Computed values

Sc3WMn8 in P1 by DFT (r2SCAN) -> 44 component of the elastic stiffness tensor in Voigt notation 67.1 GPa, 55 component of the elastic stiffness tensor in Voigt notation 63.3 GPa, 66 component of the elastic stiffness tensor in Voigt notation 63.5 GPa, 14 component of the elastic stiffness tensor in Voigt notation 9.5 GPa, 15 component of the elastic stiffness tensor in Voigt notation 3.2 GPa, 16 component of the elastic stiffness tensor in Voigt notation 1.5 GPa
In₃Cu₂PdSc₃ in No. 189 by DFT (r2SCAN) -> 11 component of the elastic stiffness tensor in Voigt notation 163 GPa, 12 component of the elastic stiffness tensor in Voigt notation 65.5 GPa, 13 component of the elastic stiffness tensor in Voigt notation 85.7 GPa, 33 component of the elastic stiffness tensor in Voigt notation 98.1 GPa, 44 component of the elastic stiffness tensor in Voigt notation 72.0 GPa
AlIr₂Y₂ in No. 15 by DFT (r2SCAN) -> 11 component of the elastic stiffness tensor in Voigt notation 195 GPa, 12 component of the elastic stiffness tensor in Voigt notation 93.7 GPa, 13 component of the elastic stiffness tensor in Voigt notation 98.7 GPa, 22 component of the elastic stiffness tensor in Voigt notation 174 GPa, 23 component of the elastic stiffness tensor in Voigt notation 91.8 GPa, 33 component of the elastic stiffness tensor in Voigt notation 175 GPa
In₂MnSe₃S in No. 1 by r2SCAN+rVV10 -> 24 component of the elastic stiffness tensor in Voigt notation 2.3 GPa, 25 component of the elastic stiffness tensor in Voigt notation 0.0 GPa, 26 component of the elastic stiffness tensor in Voigt notation -1.8 GPa, 34 component of the elastic stiffness tensor in Voigt notation 2.4 GPa, 35 component of the elastic stiffness tensor in Voigt notation 2.4 GPa, 36 component of the elastic stiffness tensor in Voigt notation -0.9 GPa